* gas-phase reaction As(NEt2)3 → As(NHEt)(NEt2)2 + C2H4: PBE0-D3(BJ) magnitude of the transition state's imaginary frequency 706 cm-1, C-H distance in the transition state (breaking bond) 1.758 Å, N-C distance in the transition state (breaking bond) 1.545 Å, N-H distance in the transition state (forming bond) 1.120 Å
* the gas-phase reaction GaI3 + NH3 → GaI2(NH2) + HI: ωB97M-V magnitude of the transition state's imaginary frequency 278 cm-1, N-H distance in the transition state (breaking bond) 1.732 Å, Ga-I distance in the transition state (breaking bond) 3.224 Å, I-H distance in the transition state (forming bond) 1.696 Å, Ga-N distance in the transition state (forming bond) 1.862 Å
* gas-phase reaction Ag(OEt) → Ag(OH) + C2H4: ωB97M-V (remark: the program warned about an electronic state) magnitude of the transition state's imaginary frequency 1302 cm-1, C-H distance in the transition state (breaking bond) 1.607 Å, O-C distance in the transition state (breaking bond) 1.523 Å, O-H distance in the transition state (forming bond) 1.118 Å
* the gas-phase reaction AlCl2(OtBu) → AlCl2(OH) + Me2C=CH2: PBE0-D3(BJ) magnitude of the transition state's imaginary frequency 1368 cm-1, C-H distance in the transition state (breaking bond) 1.245 Å, O-C distance in the transition state (breaking bond) 2.185 Å, O-H distance in the transition state (forming bond) 1.426 Å
* gas-phase reaction BiH2(iPr) → BiH + C3H8: PBE0-D3(BJ) magnitude of the transition state's imaginary frequency 1173 cm-1, Bi-H distance in the transition state (breaking bond) 1.821 Å, Bi-C distance in the transition state (breaking bond) 2.542 Å, C-H distance in the transition state (forming bond) 1.554 Å
* the gas-phase reaction AsBr3 + NH3 → AsBr2(NH2) + HBr: PBE0-D3(BJ) magnitude of the transition state's imaginary frequency 325 cm-1, N-H distance in the transition state (breaking bond) 1.409 Å, As-Br distance in the transition state (breaking bond) 3.501 Å, Br-H distance in the transition state (forming bond) 1.598 Å, As-N distance in the transition state (forming bond) 1.896 Å
* the gas-phase reaction PH2(NEtMe) → PH3 + MeN=CHMe: PBE0-D3(BJ) magnitude of the transition state's imaginary frequency 621 cm-1, C-H distance in the transition state (breaking bond) 2.175 Å, P-N distance in the transition state (breaking bond) 1.803 Å, P-H distance in the transition state (forming bond) 1.789 Å
* the gas-phase reaction SeH(NMe2) → Se + HNMe2: PBE0-D3(BJ) magnitude of the transition state's imaginary frequency 1482 cm-1, Se-H distance in the transition state (breaking bond) 1.569 Å, Se-N distance in the transition state (breaking bond) 1.986 Å, N-H distance in the transition state (forming bond) 1.433 Å
* the gas-phase reaction SiH2Cl2 + HF → SiHFCl2 + H2: PBE0-D3(BJ) magnitude of the transition state's imaginary frequency 1087 cm-1, F-H distance in the transition state (breaking bond) 1.198 Å, Si-H distance in the transition state (breaking bond) 1.666 Å, H-H distance in the transition state (forming bond) 0.981 Å, Si-F distance in the transition state (forming bond) 1.906 Å
* gas-phase reaction W((CH3)3CN)2(N(CH3)2)2 → WH((CH3)3CN)2(N(CH3)2) + CH3NCH2: PBE0-D3(BJ) magnitude of the transition state's imaginary frequency 173 cm-1, C-H distance in the transition state (breaking bond) 1.93 Å, W-N distance in the transition state (breaking bond) 2.351 Å, W-H distance in the transition state (forming bond) 1.825 Å
* the gas-phase reaction AsH2(SMe) → AsH + MeSH: PBE0-D3(BJ) magnitude of the transition state's imaginary frequency 641 cm-1, As-H distance in the transition state (breaking bond) 2.067 Å, As-S distance in the transition state (breaking bond) 2.412 Å, S-H distance in the transition state (forming bond) 1.404 Å
* gas-phase reaction Mo(CH2CHCH2)4 → Mo(CH2CHCH2)2(CH2CHCH) + CH3CHCH2: PBE0-D3(BJ) magnitude of the transition state's imaginary frequency 533 cm-1, C-H distance in the transition state (breaking bond) 1.806 Å, Mo-C distance in the transition state (breaking bond) 2.445 Å, C-H distance in the transition state (forming bond) 1.227 Å